First-principles data

crystal	case	theory	remark	result
reconstructed F-terminated amorphous SiO2	one impact of a neutral 15 eV Ar atom, incident along the normal, aimed at a point 0.1 Å from the highest atom, which is F, on a line that passes 0.10 Å from F 0.8 Å above the top and 1.02 Å from Si 0.4 Å below the top, slab at 0 K, depths below the host's highest atom, negative above it	r2SCAN molecular dynamics	the total energy wasn't well conserved; one trajectory, not a mean; a learned potential made the glass	potential energy gained by the system at time 1.3 fs 0.00 eV; potential energy gained by the system at time 8.9 fs 0.13 eV; potential energy gained by the system at time 16.7 fs 1.90 eV; potential energy gained by the system at time 24 fs 6.39 eV; potential energy gained by the system at time 28.1 fs 6.40 eV; potential energy gained by the system at time 69.5 fs 8.54 eV
bare monoclinic HfO2(-111)	one impact of a neutral 25 eV Ar atom, incident along the normal, aimed at a point 0.1 Å from the highest Hf atom, on a line that passes 1.69 Å from O at the top and 0.10 Å from Hf 0.9 Å below the top, slab at 0 K, depths below the host's highest atom, negative above it	r2SCAN molecular dynamics	the total energy wasn't well conserved; one trajectory, not a mean	potential energy gained by the system at time 528 fs 4.12 eV
GaN(0001) with 0.75 ML Cl (three per four top-layer Ga atoms)	one impact of a neutral 25 eV Ar atom, incidence angle 0° from the normal, aiming point displaced 0.1 Å from the centre of the widest gap between the outermost atoms, closest approach of the incident line 0.89 Å to Ga 0.1 Å down and 0.96 Å to N 0.7 Å down from the top, substrate temperature 0 K, depths taken below the uppermost host atom, with negative values above it	r2SCAN molecular dynamics	one trajectory, not a mean	potential energy gained by the system at time 40.8 fs 12.57 eV; potential energy gained by the system at time 42.7 fs 12.30 eV; potential energy gained by the system at time 77.6 fs 13.44 eV; potential energy gained by the system at time 116.9 fs 16.43 eV; potential energy gained by the system at time 155.8 fs 13.27 eV; potential energy gained by the system at time 195.1 fs 9.50 eV
one-layer-thick 2D WS2	one impact of a neutral 15 eV Ar atom, perpendicular incidence, nominal impact point 0.1 Å from the midpoint of the top layer's widest interatomic gap, incidence axis 1.73 and 1.87 Å from S atoms in that layer, Ts = 0 K, depth zero at the host's topmost atom and increasing into the bulk	r2SCAN molecular dynamics	one trajectory, not a mean	potential energy gained by the system at time 1.3 fs -0.02 eV; potential energy gained by the system at time 8.9 fs 0.14 eV; potential energy gained by the system at time 16.7 fs 1.15 eV; potential energy gained by the system at time 25 fs 4.47 eV; potential energy gained by the system at time 33.3 fs 8.64 eV; potential energy gained by the system at time 39.1 fs 10.53 eV
(100) surface of molybdenum, initially bare, with 2.5 fluorine atoms added per square nanometer	recoil ejection of Mo from the surface, kick along the outward normal to Mo, 9 Mo-Mo and 1 Mo-F bonds to the surface, 1.70 Å below the highest atom, 0.79 nm² cell at 0 K, one trajectory at 7.291 eV recoil	r2SCAN molecular dynamics	-	potential energy gained by the system at time 172.43 fs 6.05 eV; potential energy gained by the system at time 224.73 fs 6.27 eV
initially clean Cu(111) carrying 9.1 Cl per square nanometre	one impact of a neutral 15 eV Ar atom, normal incidence (θ = 0°), target point 0.1 Å from the highest Cu atom, passing 1.83 Å from Cl 1.6 Å above the top and 1.97 Å from Cl 1.6 Å above the top, slab held at 0 K, depth below the uppermost host atom (negative values above it)	r2SCAN molecular dynamics	one trajectory, not a mean	potential energy gained by the system at time 79.5 fs 6.11 eV; potential energy gained by the system at time 119.7 fs 6.17 eV; potential energy gained by the system at time 159.9 fs 7.01 eV; potential energy gained by the system at time 200.1 fs 6.64 eV; potential energy gained by the system at time 240.3 fs 4.69 eV; potential energy gained by the system at time 280.5 fs 4.85 eV
2×1 reconstructed Si0.5Ge0.5(100) surface, each dimer atom bearing one H, with O added at a density of 0.8 per square nanometre	recoil ejection of SiHO from the surface, kick along the outward normal to the group SiHO as a whole with ligands that it shared with its neighbours, which has 1 Si-Si, 1 Si-Ge and 1 O-Si bonds to the surface and whose Si lies 1.38 Å below the highest atom, 1.22 nm² cell at 0 K, one trajectory after a recoil of 10.59 eV	r2SCAN molecular dynamics	-	potential energy gained by the system at time 90.25 fs 7.32 eV; potential energy gained by the system at time 112.59 fs 7.53 eV; potential energy gained by the system at time 136.32 fs 7.91 eV
self-supported h-BN sheet one atomic layer thick	one impact of a neutral 25 eV Cl atom, 0° incidence (along the surface normal), flight line 0.71 Å from B and 0.73 Å from N in the top plane, slab temperature 0 K, depth = distance below the highest host atom, negative if above	r2SCAN molecular dynamics	one trajectory, not a mean	potential energy gained by the system at time 323.4 fs 7.63 eV; potential energy gained by the system at time 364.9 fs 7.44 eV
reconstructed F-terminated amorphous Al2O3	one impact of a neutral 25 eV Ar atom, θin = 0°, aimed 0.1 Å from the topmost atom, here F, along a line 0.07 Å from F 1.3 Å above the top and 0.98 Å from Al in the top level, surface at 0 K, depth below the host's top atom, negative if above	r2SCAN molecular dynamics	one trajectory, not a mean; a learned potential made the glass	potential energy gained by the system at time 100.9 fs 14.77 eV; potential energy gained by the system at time 142.9 fs 12.13 eV; potential energy gained by the system at time 181.9 fs 10.72 eV; potential energy gained by the system at time 237.7 fs 10.17 eV; potential energy gained by the system at time 264.7 fs 9.83 eV; potential energy gained by the system at time 306.7 fs 8.85 eV
bare (0001) face of Ru	one impact of a neutral 25 eV Ar atom, θi = 0° from the normal, aim point 0.1 Å off the topmost Ru, impact parameter b = 0.10 Å (top Ru) and 1.48 Å (Ru, 2.0 Å deep), T_slab = 0 K, depth = 0 at the topmost host atom, positive downward	r2SCAN molecular dynamics	one trajectory, not a mean	potential energy gained by the system at time 583.9 fs 5.79 eV
bare Si(100)-p(2×2) surface with asymmetric dimers	one impact of a neutral 25 eV Ar atom, θ = 75°, impact parameters 0.90 Å to the topmost Si and 1.96 Å to Si at 0.7 Å below the top, T = 0 K, depth z positive into the slab from the highest host atom, z < 0 above it	r2SCAN molecular dynamics	one trajectory, not a mean	potential energy gained by the system at time 152.1 fs 3.29 eV; potential energy gained by the system at time 194.3 fs 2.46 eV
bare (110) face of W	one impact of a neutral 50 eV Ar atom, angle to normal: 75°, impact parameters: 1.79 Å and 1.24 Å (two top-layer W atoms), slab temperature: 0 K, depth origin: topmost host atom, positive downward	r2SCAN molecular dynamics	one trajectory, not a mean	potential energy gained by the system at time 0.8 fs -0.02 eV; potential energy gained by the system at time 5 fs -0.03 eV; potential energy gained by the system at time 9.2 fs -0.02 eV; potential energy gained by the system at time 13.4 fs -0.02 eV; potential energy gained by the system at time 17.6 fs -0.02 eV; potential energy gained by the system at time 21.8 fs -0.01 eV
β-phase Si3N4(0001) bearing NH2 and NH at 6.0 and 6.0 per nm², after addition of HCl at 5.3 per nm²	one impact of a neutral 25 eV Ar atom, incident along the normal, on a line that passes 1.56 Å from Cl 2.5 Å above the top and 0.60 Å from H 0.7 Å above the top, slab at 0 K, depths below the host's highest atom, negative above it	r2SCAN molecular dynamics	one trajectory, not a mean	potential energy gained by the system at time 426.2 fs 8.41 eV; potential energy gained by the system at time 467.1 fs 8.90 eV; potential energy gained by the system at time 507.8 fs 8.36 eV
clean TiN(100) surface	one impact of a neutral 25 eV Ar atom, perpendicular incidence, nominal impact point 0.1 Å from the midpoint of the top layer's widest interatomic gap, incidence axis 1.40 and 1.58 Å from N atoms in that layer, Ts = 0 K, depth zero at the host's topmost atom and increasing into the bulk	r2SCAN molecular dynamics	one trajectory, not a mean	potential energy gained by the system at time 37.1 fs 15.37 eV; potential energy gained by the system at time 78.8 fs 17.85 eV; potential energy gained by the system at time 101.3 fs 15.66 eV; potential energy gained by the system at time 118.1 fs 8.58 eV; potential energy gained by the system at time 149.3 fs 5.71 eV; potential energy gained by the system at time 163.5 fs 12.75 eV
AlN(10-10):F,H (F on each top Al, H on each top N)	recoil ejection of AlF from the surface, 14.74 eV of recoil energy imparted along the outward normal to the entire AlF moiety, attached via 3 Al–N bonds with its Al lying 1.56 Å beneath the topmost atom, 0.93 nm² simulation cell, 0 K, single run	r2SCAN molecular dynamics	-	potential energy gained by the system at time 6.91 fs 1.51 eV; potential energy gained by the system at time 14.17 fs 4.08 eV; potential energy gained by the system at time 22.4 fs 6.85 eV; potential energy gained by the system at time 32.9 fs 9.04 eV; potential energy gained by the system at time 46.4 fs 10.44 eV; potential energy gained by the system at time 62.9 fs 11.02 eV
free-standing SLG	one impact of a neutral 5 eV Cl atom, incident along the normal, aimed at a point 0.1 Å from the highest C atom, on a line that passes 0.10 Å from C at the top and 1.36 Å from C at the top, slab at 0 K, depths below the host's highest atom, negative above it	r2SCAN molecular dynamics	one trajectory, not a mean	potential energy gained by the system at time 1.3 fs -1.10 eV; potential energy gained by the system at time 12.2 fs -1.15 eV; potential energy gained by the system at time 23.1 fs -0.47 eV; potential energy gained by the system at time 36.7 fs 2.91 eV; potential energy gained by the system at time 38.6 fs 2.93 eV; potential energy gained by the system at time 78.2 fs 1.13 eV